Computed values

crystal; space group; system; functional; r_min(As–Ge), charge state q = 0 [Å]; off-center distance of the As dopant, charge state 0 [Å]; r_min(As–Ge), charge state q = -1 [Å]; off-center distance of the As dopant, charge state -1 [Å]
rutile GeO2; P4_2/mnm; arsenic substitutional on oxygen; r2SCAN; 2.18; 0.42; 2.18; 0.66